Simulation summary

Crystal & Symmetry & System & Method & Remark & Result & experiment \\
\hline
magnesium yttrium oxide (MgY$_{2}$O$_{4}$) & Imma, no. 74 & - & PBEsol & - & elastic Debye temperature 410.9 K & - \\
intermetallic HfCuIn & P6$_{3}$mc, no. 186 & - & SevenNet-l3i5 (machine-learned potential) & doubtful: it relaxed to a cell whose proportions differ from the given one's by over 8%; without LO-TO splitting & top optical phonon 188 cm-1 & - \\
intermetallic Mg$_{2}$RuGa$_{3}$ & R$\bar{3}$m, no. 166 & - & HSE06 & - & elastic constant C33 246.8 GPa; elastic constant C44 78.75 GPa; Poisson's ratio (Hill average) 0.243; longitudinal speed of sound in a polycrystal 5.580 km/s; transverse speed of sound in a polycrystal 3.251 km/s; elastic Debye temperature 421.8 K & - \\
In$_{3}$Na$_{3}$S$_{5}$Se & P31m, no. 157 & - & HSE06 & - & lowest optical phonon at the zone centre (negative if imaginary) 80.04 cm⁻¹ & - \\
LiI (lithium iodide) & P6$_{3}$/mmc, no. 194 & - & HSE06 & - & calculated smallest direct gap 4.808 eV & LiI (Fm-3m): band gap 6.0 eV \\
Mg2Sc2Ni & I4/mmm & - & PBEsol & - & volume 19.7 Å³/atom & - \\
3R-copper aluminum oxide & - & ε$_{biax}$ = -1% in the (11$\bar{2}$0) plane & PBEsol & - & lowest optical phonon at the zone centre (negative if imaginary) 150.3 cm⁻¹; mean lattice thermal conductivity at 300 K 65.26 W/(m K); lattice thermal conductivity across the c axis at 300 K 59.79 W/(m K); lattice thermal conductivity along the c axis at 300 K 76.21 W/(m K); mean lattice thermal conductivity at 300 K with a single isotope of each element 66.30 W/(m K) & unstrained CuAlO2 (delafossite, R-3m): thermal conductivity 3.5 W/(m K) (298 K, bulk material), thermal conductivity 3.5 W/(m K) (298 K) \\
Ag$_{2}$GeMgS$_{4}$ & P$\bar{4}$2m, no. 111 & - & LDA+SOC & - & calculated smallest direct gap 0.598 eV & - \\
Mg4CuTl & I422 & - & PBEsol & - & lowest optical phonon at the zone centre (negative if imaginary) 73.70 cm⁻¹ & - \\
MnSiO3 & R-3 & on the lattice of MnGeO3 & r²SCAN & - & mean distance to the nearest neighbour 1.891 Å; mean distance from the Si site to its 6 nearest neighbours 1.850 Å & - \\
Ge$_{2}$I$_{6}$V & C2/m, no. 12 & - & LC-ωPBE & - & net moment 0.33 μB/atom & - \\
CrGeTe$_{3}$ & R$\bar{3}$, no. 148 & - & rVV10 & - & energy of formation -0.11 eV/atom & - \\
BeS$_{3}$SeZn$_{3}$ & R3m, no. 160 & - & r2SCAN+D3(BJ)-ATM & - & calculated smallest direct gap 2.431 eV & - \\
Ta9Sn2Pb & C2/m & -3.6% biaxial strain in the (100) plane, other dimensions held & vdW-DF-cx & - & calculated band gap 0.00 eV & - \\
intermetallic AgCu & Amm2, no. 38 & - & HSE06 & - & energy of formation 0.33 eV/atom & - \\
cobalt hafnium niobium silicide (Co$_{4}$HfNbSi$_{4}$) & Cmmm, no. 65 & same cell size and shape as Co$_{4}$HfZrSi$_{4}$ & HSE06 & - & density of states within about 0.2 eV of the Fermi level 0.315 states/eV per atom & - \\